First-principles data

When a Zn atom (neighbours O at 1.83, 1.90 and 2.06 Å; nearest metal In at 2.86 Å) in low-density amorphous InGaZnO₄ (4.75 g/cm³) (defect-free, quenched sample 6) is calculated with r²SCAN ΔSCF (remark: not checked against measurements; a learned potential made the glass), the ΔBE(Zn 2p) relative to the Zn mean in the defect-free film is 0.51 eV.